At the DFT-HSE06 level, GaCuHf<sub>4</sub> (I422, no. 97) shows an enthalpy of formation of -0.22 eV/atom.
At the DFT-PBEsol level, Ti<sub>4</sub>Y<sub>4</sub>Si<sub>3</sub>Ge (I4mm, no. 107) shows an enthalpy of formation of -0.73 eV/atom.
At the DFT-r2SCAN level, Ag<sub>3</sub>Ru<sub>3</sub>MoW (Amm2, no. 38) shows an enthalpy of formation of 0.44 eV/atom.
According to MACE-MPA-0 (machine-learned potential), LiCsSO<sub>4</sub> (F-43m, no. 216) has an enthalpy of formation of -2.04 eV/atom.
At the DFT (LDA) level, Pd3SeS5 (R3) (remark: doubtful: it includes the strain energy of another functional's geometry) shows an enthalpy of formation of -0.38 eV/atom.
At the DFT-PBEsol level, FeRh (Pmma) (remark: not the ground state) shows an enthalpy of formation of 0.03 eV/atom.
According to DFT-r2SCAN, MnRb<sub>2</sub>Cl<sub>5</sub>Br (I4mm, no. 107) has an enthalpy of formation of -1.71 eV/atom.
According to DFT-HSE06, AlZn<sub>3</sub>Pd<sub>4</sub> (I4/mmm, no. 139) has an enthalpy of formation of -0.81 eV/atom.
According to RPA@r2SCAN, RhMgRbH<sub>6</sub> (F-43m, no. 216) has an enthalpy of formation of -0.13 eV/atom.
At the HSE06+D3(BJ) level, VSe<sub>2</sub> (P6<sub>3</sub>mc, no. 186) shows an enthalpy of formation of -0.83 eV/atom.
At the DFT-r2SCAN level, CuAgBa<sub>2</sub> (R3m, no. 160) shows an enthalpy of formation of -0.13 eV/atom.
According to DFT-HSE06, Mg3Lu (Fm-3m) has an enthalpy of formation of -0.04 eV/atom.
According to PET-OMat-S (machine-learned potential), NiMo (P2<sub>1</sub>/m, no. 11) has an enthalpy of formation of -0.04 eV/atom.
According to DFT (LDA), ZnLi<sub>2</sub>SiS<sub>4</sub> (I-4, no. 82) (remark: doubtful: it includes the strain energy of another functional's geometry) has an enthalpy of formation of -1.11 eV/atom.
According to PET-OMAD-S+D3(BJ) (machine-learned potential), GaZn<sub>3</sub>AlSe<sub>6</sub> (R3m, no. 160) has an enthalpy of formation of -0.58 eV/atom.
According to DFT-r2SCAN, ZnBeTe<sub>2</sub> (P3m1, no. 156) has an enthalpy of formation of -0.48 eV/atom.
According to DFT-HSE06, Bi<sub>3</sub>Nb<sub>2</sub>Ta (I4<sub>1</sub>md, no. 109) has an enthalpy of formation of 0.29 eV/atom.
At the DFT-PBEsol level, ZnMg<sub>3</sub>Na<sub>2</sub>Rb<sub>2</sub>As<sub>4</sub> (Fmm2, no. 42) shows an enthalpy of formation of -0.56 eV/atom.
At the PET-OMAD-S (machine-learned potential) level, BiInSe<sub>2</sub> (R3m, no. 160) shows an enthalpy of formation of -0.35 eV/atom.
According to DFT-PBEsol, Cd<sub>2</sub>Li<sub>2</sub>Rb<sub>2</sub>Se<sub>3</sub>S (C2, no. 5) has an enthalpy of formation of -1.04 eV/atom.
According to SevenNet-0 (machine-learned potential), BeCaSi<sub>2</sub>N<sub>4</sub> (I-4, no. 82) has an enthalpy of formation of -1.05 eV/atom.
At the mBEEF level, Ni<sub>3</sub>Cd<sub>2</sub>Si (R-3m, no. 166) shows an enthalpy of formation of -0.18 eV/atom.
At the DFT-HSE06 level, YRb<sub>2</sub>CsI<sub>6</sub> (R3, no. 146) (remark: doubtful: it includes the strain energy of another functional's geometry) shows an enthalpy of formation of -1.73 eV/atom.
According to r2SCAN+D3(BJ), C<sub>2</sub>HgN<sub>2</sub>Te<sub>2</sub> (P2<sub>1</sub>/c, no. 14) (remark: doubtful: it relaxed to a cell whose proportions differ from the given one's by over 8%) has an enthalpy of formation of 0.44 eV/atom.